Computed values

Calculations on Pb2Sn2SeSTe2 [P2/m] with SCAN (remark: doubtful: the cell and its end members may not have kept one structure) yield a mixing energy relative to PbSnSeTe and PbSnSTe in the P2/m structure of 5.755 meV atom⁻¹.